DFT results

LC-ωPBE-D3(BJ)/SMD//B3LYP-D4 predicts that the aqueous oxidation of the Si-H bond of Si(OSiH3)3-H (a cluster model of silicon's native oxide) by ClO⁻ (reactants plus 3 explicit H2O, etchant conc. 1 M, multistep oxidative route) (remark: this method missed its lab check) has a ΔG‡ at 25 °C (maximum rise in G from the reactants or any prior minimum) of 93.7 kJ/mol and a common logarithm of the transition-state theory (TST) rate per bond per second in 1 molar etchant at 25 °C of -3.6.

a collision-limit estimate on r2SCAN-D4//PBE0-D3(BJ) gives the gas-phase reaction [Ta(NH2)5]2 → 2 Ta(NH2)5 (remark: not checked against measurements) an upper bound on log10(k∞/s⁻¹) at 200 °C of 7.6, an upper bound on log10(k∞/s⁻¹) at 300 °C of 10.0 and an upper bound on log10(k∞/s⁻¹) at 400 °C of 11.6.

ωB97M-V/SMD//B3LYP-D4 with no outer waters gives [Ga(C4H2O4)(H2O)4]⁺ dissolved in water (octahedral, singlet, ligand bound by 2 carboxyl O; ligand, in any protonation state: maleate) a HOMO level of -10.193 eV, a LUMO level (possibly a diffuse orbital) of 0.338 eV, a continuum solvation free energy ΔG_solv of -523.5 kJ/mol and an electric dipole moment μ (centre-of-mass origin) of 23.68 D.

optB88-vdW//r2SCAN+rVV10 gives the reaction Zr(NMe2)4 → ZrC8H24N4* (in which the surface's N-Si bond parts; Zr(NMe2)4 = tetrakis(dimethylamido)zirconium) on NH2/NH-terminated amorphous Si3N4 (4.3 NH2/nm², 4.3 NH/nm²) (surface cell area 1.16 nm²) (remark: not checked against measurements; its edge-sharing tetrahedra may be unusually reactive; one patch of a glass that a learned potential made; other bonds change too; the slab has a lower form) a reaction energy to the adsorbed products relative to the separated reactants (annealed surface) of -2.14 eV.